Ti6MgS2 (P-62m) / PET-OMat-S (machine-learned potential) / elastic constant C44 60.08 GPa / Poisson's ratio (Hill average) 0.317 / longitudinal speed of sound in a polycrystal 6.422 km/s / transverse speed of sound in a polycrystal 3.322 km/s / elastic Debye temperature 441.5 K
Mg2ZrAg (I4/mmm, tetragonal) / r2SCAN / density of states within about 0.2 eV of the Fermi level 0.432 states/eV per atom